Simulation summary

Al4PdRuNi2 (R-3m, no. 166), 99Ru Mössbauer parameters by r2SCAN -> δIS (Ru, rel. to Ru metal) -0.30 mm/s, Ru quadrupole coupling constant -0.24 mm/s, electric field gradient Vzz at Ru -3.11 ×10²¹ V/m², asymmetry parameter η of the Ru EFG tensor 0.00